Within RPBE-D3//r2SCAN+rVV10, WCl<sub>6</sub> adsorbed on Cl-terminated Si(100)-(2×1) with one Cl per dimer atom (molecular adsorbate, areal density 0.85 nm⁻²) (remark: not checked against measurements) is found to have an E<sub>slab</sub>+ads − E<sub>slab</sub> − E<sub>ads</sub>,free of -0.32 eV.
The reaction Hf* + 4 Cl* + Hhfac(g) → Hf vacancy + HfCl3(hfac)(g) + HCl(g) at a top Hf atom (originally bonded to 4 O and 3 Cl) on chlorinated monoclinic HfO2(-111), with 9.2 Cl per nm² (1.31 nm² cell) was studied in ωB97M-V//r2SCAN+rVV10 (remark: r2SCAN+rVV10 missed its lab check on which materials etch; includes the strain of a crowded layer; may include a rearrangement of the surface), where its overall reaction energy per removed atom equals 1.49 eV.
cyclo[CH(SiI<sub>3</sub>)CHCHCHCH]* ⟶ (Cp)* + SiI<sub>3</sub>* on NiSi<sub>2</sub>(111) with Si termination was studied in RPBE//rev-vdW-DF2 (remark: not checked against measurements), where its reaction energy E<sub>rxn</sub>, non-interacting separate adsorbates equals -0.36 eV.
Within r2SCAN on HSE06 geometries, Cu at the Ga position in monoclinic Ga<sub>2</sub>O<sub>3</sub> (charge -1, spin 1/2, on the Ga site with 6 O at a mean 2.00 Å, about C1 symmetry, nucleus: Cu with 6 O at 1.95 to 2.25 Å, part of the defect and with the most spin) (remark: transition-metal guests' couplings missed their lab check; the orbital term is left out, and may be large) is found to have a dipolar ⁶³Cu hyperfine coupling A<sub>dip</sub> (A∥ = A<sub>iso</sub> + 2A_dip) of 277 MHz.
Within r2SCAN-D4//ωB97X-D3(BJ), the gas-phase dissociative ionization e⁻ + SeMeCl → SeCl⁺ + CH3 + 2 e⁻ (remark: not checked against measurements) is found to have a thermochemical threshold at 0 K of 11.65 eV.
gas-phase dissociative attachment (e + SiCl<sub>2</sub>(NH<sub>2</sub>)<sub>2</sub> → NH<sub>2</sub>⁻ + SiCl<sub>2</sub>(NH<sub>2</sub>)) was studied in ωB97M-V//ωB97X-D3(BJ) (remark: not checked against measurements), where its thermochemical threshold at 0 K equals 4.15 eV.
Within B2GP-PLYP-D3(BJ)//ωB97X-D3(BJ), the gas-phase dissociative ionization e⁻ + Si(O)Me → SiMe⁺ + O + 2 e⁻ (remark: not checked against measurements) is found to have a thermochemical threshold at 0 K of 13.07 eV.
the gas-phase dissociative ionization e⁻ + Nb(NtBu)Br2 → Nb(NtBu)Br⁺ + Br + 2 e⁻ was studied in PBE0-D3(BJ)//ωB97X-D3(BJ) (remark: not checked against measurements), where its thermochemical threshold at 0 K equals 11.02 eV.
the gas-phase dissociation InMe2(NSi2H6) → InMe2 + NSi2H6 was studied in r2SCAN-D4//ωB97X-D3(BJ) (remark: not checked against measurements), where its bond dissociation energy (BDE) at 0 K equals 3.42 eV.
CH<sub>3</sub>/NbSi<sub>2</sub>(10-12) adlayer system with Si termination (1.53 nm² surface supercell) was studied in rev-vdW-DF2, where its surface work function at 0.7 adsorbates/nm² equals 4.68 eV, its Bader net charge per adsorbed species (mean) at 0.7/nm² equals -0.66 e, its surface work function at 2.6 adsorbates/nm² equals 3.98 eV, its Bader net charge per adsorbed species (mean) at 2.6/nm² equals -0.69 e, its surface work function at 3.9 adsorbates/nm² equals 3.79 eV and its Bader net charge per adsorbed species (mean) at 3.9/nm² equals -0.69 e.
Within PBEsol on r2SCAN geometries, Zr substituting for Si at the (110) antiphase boundary in SiC (No. 216) (after in-plane rigid-body translation from the ideal configuration, in the 0 charge state) (remark: not checked against measurements; the reference site may not be converged) is found to have a segregation energy at the site closest to the fault plane (negative = bound) of 0.124 eV and a segregation energy at the lowest-energy site near the fault (negative = bound) of -0.584 eV.
Ru(cyclo[CH2CHCHCHCHCH]) adsorbed on Ru(0001) was studied in rev-vdW-DF2, where its q<sub>ads</sub> (Bader) equals -0.26 e, its ΔΦ upon adsorption (1 adsorbate per 1.02 nm²) equals -1.06 eV and its ω<sub>max</sub> of the adsorbate (harmonic) equals 3043 1/cm.
thermal ALD of RuSi using RuF5 followed by SiH2I2 on Ru/Si-terminated CsCl-type RuSi(110) (doses: 10 Pa for 2 s then 100 Pa for 10 s, with 5 s purges) was studied in a mean-field microkinetic model on optB88-vdW//rev-vdW-DF2 (worse than guessing on published processes) (remark: this model missed its lab check; some by-products' volatility is assumed; saturation is unsure, as dense layers rebuild the surface; self-limited growth, off the film's composition; the amount may depend on the film's assumed reach), where its net GPC (Ru, 400 °C) equals 1.2 atoms/nm² and its net GPC (Si, 400 °C) equals 1.9 atoms/nm².
Within HSE06 on r2SCAN+rVV10 geometries, Sr-doped antipolar orthorhombic Pbca HfO<sub>2</sub> with 3.12% Sr on the cation sites and 1.56% charge-compensating O vacancies on the O sites (epitaxially strained to the (111) plane of the polar phase at +3% biaxial strain, in its own lowest-energy orientation, single Hf<sub>31</sub>SrO<sub>63</sub> SQS) (remark: not checked against measurements) is found to have a total energy relative to the ferroelectric orthorhombic (Pca2_1) film of -0.6 meV per formula unit.
An O atom (bonded to 2 Ga and 1 Zn; 3.18 Å from the defect) at interstitial H (charge -1; as H on metal; nearest metals Ga at 1.6 Å, Zn at 2.3 Å, Zn at 2.5 Å, In at 3.1 Å and Ga at 3.1 Å) in melt-quenched amorphous InGaZnO<sub>4</sub> (quench rate 270 K/ps) was studied in HSE06 on r2SCAN geometries (remark: such values missed their lab check; a learned potential made the glass; usually not the lowest form at this charge), where its NQCC C_Q for ¹⁷O equals 5.52 MHz.
Within HSE06, As at the O position in alpha-quartz SiO<sub>2</sub> (ground-state configuration in each charge state) (remark: the spin is unsure; not checked against measurements) is found to have a relaxation volume for q = +1, E<sub>F</sub> at the VBM of 15.9 Å3, a relaxation volume at charge +1, Fermi level at the bottom of the conduction band of 32.7 Å3, a formation energy shift per percent of tensile biaxial (001) strain, q = +1, at E<sub>F</sub> = E<sub>V</sub> of -43 meV/%, a strain sensitivity of the defect formation energy under [100] uniaxial tensile stress, signed minimum over orientations (q = +1, Fermi level at VBM) of -90 meV/% and a strain coefficient of the formation energy (tension positive) for uniaxial loading along [100] with free lateral relaxation, most positive over orientations, charge +1, Fermi level at E<sub>V</sub> of 21 meV/%.
Within RPBE//rev-vdW-DF2, the surface step SiH<sub>4</sub>* + Cl* ⟶ SiH<sub>3</sub>* + HCl* on CoSi<sub>2</sub>(111) terminated by Si (remark: not checked against measurements; an adsorbed state has a lower form, perhaps behind a barrier) is found to have a reaction energy E<sub>rxn</sub>, non-interacting separate adsorbates of -0.01 eV.
A Si interstitial defect in As<sub>2</sub>Se<sub>3</sub> (No. 12) was studied in DD-RSH-CAM (remark: a lower state may be missing; this method missed its lab check), where its transition level ε(2+/0) measured from the VBM equals 0.75 eV and its transition level ε(2+/0) measured down from the CBM equals 0.18 eV.
tricarbonyl(2,3-dimethylbutadiene)ruthenium adsorbed on bare Mo(110) (molecular adsorbate, areal density 0.89 nm⁻²) was studied in rev-vdW-DF2 (remark: the same calculation in r2SCAN+rVV10 missed its lab check; at best metastable, as a reacted form is lower in r2SCAN+rVV10), where its E<sub>slab</sub>+ads − E<sub>slab</sub> − E<sub>ads</sub>,free equals -5.08 eV.
Within r2SCAN, the Σ51 (551)[1-10] symmetric tilt grain boundary in CsCl-type RuAl is found to have a minimum Al-Al distance of 2.70 Å, a minimum Al-Ru internuclear distance of 2.37 Å and a minimum Ru-Ru distance of 2.29 Å.
Within LAK on r2SCAN geometries, an O atom (bonded to 2 In and 1 Ga at 1.91 to 2.04 Å) in amorphous In-Ga oxide (In:Ga = 1:1) (defect-free, quenched sample 3) (remark: such values missed their lab check; a learned potential made the glass) is found to have a NQCC C_Q for ¹⁷O of 3.58 MHz.
nitrogen incorporated in place of oxygen in an amorphous In-Ga-O network (In-to-Ga ratio of 2 to 1) (O position with first-shell Ga at 1.87, 1.92 Å and In at 2.24 Å in the undefected host, E<sub>F</sub> at the CB minimum, (1/2)N<sub>2</sub> and (1/2)O<sub>2</sub> as energy references) was studied in HSE06 (remark: a learned potential made the glass; not checked against measurements, and a related check on crystals missed; one site in one model; may include the glass's own relaxation), where its defect formation energy E^f[X^q] for q = +1 equals 4.54 eV and its defect formation energy E^f[X^q] for q = -1 equals 4.04 eV.
Within HSE06, an O vacancy in a stack of monoclinic HfO2(010) between Mo(110) electrodes (1.6 Å from the electrode's outer plane at interface 1, at a site bonded to 2 Hf + 2 Mo, 9.4×10¹³ per cm²) (remark: one site in one model) is found to have a ΔN<sub>Bader</sub> of the electrode due to the defect (positive for electrons gained) of 0.96.
Within r2SCAN molecular dynamics, one impact of a neutral 6.8 eV Xe atom on Pt(111) without adsorbates (45° off-normal incidence, aimed along a line 1.31 Å from one top-layer Pt atom and 1.61 Å from another, substrate temperature 0 K, at the instant of maximum force on the projectile) (remark: one trajectory, not a mean) is found to have a force on the bombarding species of 7.7 eV/Å, a projectile–nearest Pt distance of 2.29 Å, a vertical distance of the projectile below the host's top atom (negative above it) of -1.79 Å and a kinetic energy (KE) of the impinging particle of 3.44 eV.
Within r2SCAN, 4H-SiC (P63mc) with In on 2.78% of the C sites (1.3×10²¹ cm⁻³) (periodic array of neutral dopants, site beside 4 Si (hexagonal), at the undoped r2SCAN lattice, site symmetry 3m) (remark: not checked against measurements; another form is close in energy, and other methods may prefer it) is found to have an interatomic distance from In averaged over its first nearest neighbors (1NN) of 2.274 Å, a minimum nearest-neighbor bond length d<sub>min</sub> of In of 2.265 Å, a length of the longest bond between indium and its nearest neighbours of 2.277 Å, an off-site displacement of the indium atom of 0.05 Å, a net magnetic moment per dopant of 0.69 μ_B and a mean radius R<sub>1</sub> of the replaced atom's first coordination shell in the dopant-free host of 1.886 Å.
an isolated pair of neutral B and Br atoms (lowest electronic state found, spin-unrestricted) was studied in scalar-relativistic r2SCAN, where its expectation value of the S² operator with the atoms 0.4 Å apart equals 2.00, its expectation value of the S² operator with the atoms 0.45 Å apart equals 2.00, its expectation value of the S² operator with the atoms 0.5 Å apart equals 2.00, its expectation value of the S² operator with the atoms 0.6 Å apart equals 2.00, its expectation value of the S² operator with the atoms 0.7 Å apart equals 2.01 and its expectation value of the S² operator with the atoms 0.8 Å apart equals 0.00.
An O atom (bonded to 2 In and 2 Ga at 1.92 to 2.15 Å) in amorphous phase of In-Ga-Zn-O with 1:4:1 cation stoichiometry (quenched, defect-free, sample ID 1) was studied in HSE06 on r2SCAN geometries (remark: such values missed their lab check; a learned potential made the glass), where its NQCC C_Q for ¹⁷O equals 2.44 MHz.
Within LDA on r2SCAN+rVV10 geometries, a theta-Al<sub>2</sub>O<sub>3</sub> (100) slab model (space group C2/m, 6 cation layers, no substrate) (11.8 × 2.9 × 5.6 Å cell setting, 2×1 lateral supercell, uptake of 5 H<sub>2</sub>O per 33 Å² of each surface) (remark: not checked against measurements; some molecules are loosely bound and turn easily; sensitive to the arrangement of H) is found to have a vacuum-level difference ΔE<sub>vac</sub> between the two sides (absolute value) of 0.03 eV.
the splitting of adsorbed N(CH<sub>3</sub>)<sub>2</sub> into adsorbed CH<sub>3</sub>NCH<sub>2</sub> and one hydrogen adatom on the silicon-terminated (10-11) plane of hexagonal MoSi<sub>2</sub> was studied in r2SCAN+rVV10//rev-vdW-DF2 (remark: the same calculation in rev-vdW-DF2 missed its lab check), where its activation energy (E<sub>a</sub>) relative to the adsorbed reactant state equals 1.10 eV.
Within scalar-relativistic r2SCAN, the isolated neutral F–Nb diatomic system (lowest-energy electronic state found) is found to have an E(HOMO) at a distance of 0.5 Å of -4.71 eV, an E(HOMO) at a distance of 0.6 Å of -3.20 eV, an E(HOMO) at a distance of 0.7 Å of -3.08 eV, an E(HOMO) at a distance of 0.8 Å of -3.17 eV, an E(HOMO) at a distance of 0.9 Å of -2.89 eV and an E(HOMO) at a distance of 1 Å of -2.51 eV.
Within ωB97M-V/SMD//B3LYP-D4, the aqueous cleavage of the Ge-O bond of GeH2(GeH3)-OH (a cluster model of germanium) by HF2⁻ (3 added explicit waters, c(etchant) = 1 mol/L, associative path instead of the lowest path located) (remark: this method missed its lab check; rough, as a constrained structure stands in for a saddle) is found to have a Gibbs free energy barrier at 25 °C (largest rise from the reactants or any preceding minimum) of 59.5 kJ mol⁻¹.
Ni on Mo's site in Mo3Si (Pm-3n) was studied in r2SCAN, where its Ω<sub>rel</sub> (supercell size: 216 sites) equals -3.4 Å3, its shortest defect–Mo distance equals 2.44 Å and its Bader net charge of the nickel atom forming the defect equals -0.18 e.